Computed values

## reduced-density amorphous InGaZnO4 (ρ = 5.24 g cm⁻³), Zn atom (bonded to 4 O; 3.73 Å from the defect) at an O vacancy (charge 0; the missing O was bonded to 2 In and 1 Ga; nearest metals In at 2.4 Å, In at 2.5 Å, Ga at 3.1 Å, Ga at 3.4 Å and In at 3.5 Å)
r2SCAN meta-GGA results
remark: such values missed their lab check; a learned potential made the glass
⁶⁷Zn NMR quadrupolar coupling parameter C_Q: 29.6 MHz
ηQ: 0.35